LaPdO3 [Pnma] by r2SCAN meta-GGA → net spin moment 0.0 μ_B/atom
Ba2TiO4 [P21/c] by G₀W₀@r2SCAN → calculated electronic energy gap E_g in the G0W0 approximation 6.45 eV
MgCdSi2P4 [I-4], B on Si's site by r2SCAN, against HSE06's band edges → donor ionisation energy (E_C − E_D) 1.55 eV, deepest defect energy level (above the VBM or below the CBM, whichever is closer) 0.56 eV, energy of the defect's acceptor level (E_VBM = 0) 0.56 eV, classical capture barrier 4.14 eV, acceptor PL peak energy 1.53 eV
orthorhombic Y2TiO5 [Pnma, No. 62] by DD-RSH-CAM with spin-orbit coupling → calculated excess of the smallest direct bandgap over the fundamental bandgap at the DD-RSH-CAM level 0.12 eV
TlMo3Se3 [P63/m, No. 176], neutral Se monovacancy by r2SCAN meta-GGA → vacancy-induced change in total magnetic moment 0.00 μ_B
Na3Pd20P6 [Fm-3m, No. 225], (110)-oriented surface by r2SCAN meta-GGA → γ_surf 1.3 J m⁻²
ZrRu3O8 [Immm, No. 71] by r2SCAN meta-GGA → ΔH_f -1.7 eV/atom
LiNbO2 [P63/mmc], interstitial Ag by the study of a defect in HSE06 (with r2SCAN's lattice and size correction) → donor level below the CBM (HSE06) 0.70 eV, HSE06 defect acceptor level above the VBM 2.02 eV, HSE06 trap depth of the deepest defect level, relative to the nearest band edge 0.70 eV